{"compound": "tetragonal Fe3Co2 intermetallic", "space_group": "P4/mmm", "method": "r2SCAN", "mean Bader basin volume (Fe) [Å³]": 11.2, "mean Bader basin volume (Co) [Å³]": 11.9}
{"compound": "monoclinic cesium chromium oxide Cs3CrO4", "space_group": "C2", "method": "r2SCAN+U", "mean Bader basin volume (Cs) [Å³]": 35.8, "mean Bader basin volume (Cr) [Å³]": 7.9, "mean Bader basin volume (O) [Å³]": 18.5}
{"compound": "orthorhombic yttrium cobalt silicide Y2CoSi3", "space_group": "Fmmm", "method": "r2SCAN", "mean Bader basin volume (Y) [Å³]": 15.2, "mean Bader basin volume (Co) [Å³]": 18.0, "mean Bader basin volume (Si) [Å³]": 20.7}
{"compound": "tetragonal strontium lead selenide Sr4PbSe5", "space_group": "I4/m", "method": "r2SCAN+rVV10", "mean Bader basin volume (Sr) [Å³]": 19.5, "mean Bader basin volume (Pb) [Å³]": 26.4, "mean Bader basin volume (Se) [Å³]": 39.5}
{"compound": "cubic GdRh intermetallic", "space_group": "Pm-3m", "method": "r2SCAN", "mean Bader basin volume (Gd) [Å³]": 16.7, "mean Bader basin volume (Rh) [Å³]": 24.3}
{"compound": "monoclinic scandium gallium nitride ScGa7N8", "space_group": "Cm", "method": "r2SCAN", "mean Bader basin volume (Sc) [Å³]": 9.4, "mean Bader basin volume (Ga) [Å³]": 9.4, "mean Bader basin volume (N) [Å³]": 14.0}
{"compound": "Ca2Pd3Bi5", "space_group": "Cmc21", "method": "r2SCAN+rVV10", "mean Bader basin volume (Ca) [Å³]": 14.9, "mean Bader basin volume (Pd) [Å³]": 23.1, "mean Bader basin volume (Bi) [Å³]": 29.8}
{"compound": "hexagonal cesium yttrium oxide CsYO2", "space_group": "P63/mmc", "method": "r2SCAN", "mean Bader basin volume (Cs) [Å³]": 28.4, "mean Bader basin volume (Y) [Å³]": 13.1, "mean Bader basin volume (O) [Å³]": 16.2}
{"compound": "CaZn2In", "space_group": "Fm-3m", "method": "r2SCAN", "mean Bader basin volume (Ca) [Å³]": 13.5, "mean Bader basin volume (Zn) [Å³]": 21.0, "mean Bader basin volume (In) [Å³]": 25.4}
{"compound": "tetragonal francium magnesium fluoride Fr3Mg2F7", "space_group": "I4/mmm", "method": "r2SCAN", "mean Bader basin volume (Fr) [Å³]": 34.1, "mean Bader basin volume (Mg) [Å³]": 5.0, "mean Bader basin volume (F) [Å³]": 14.6}
{"compound": "tetragonal ZnAl5 intermetallic", "space_group": "P4/mmm", "method": "r2SCAN", "mean Bader basin volume (Zn) [Å³]": 16.9, "mean Bader basin volume (Al) [Å³]": 15.5}
{"compound": "ZrTiZnN", "space_group": "Cmcm", "method": "r2SCAN", "mean Bader basin volume (Zr) [Å³]": 14.6, "mean Bader basin volume (Ti) [Å³]": 10.5, "mean Bader basin volume (Zn) [Å³]": 18.9, "mean Bader basin volume (N) [Å³]": 11.8}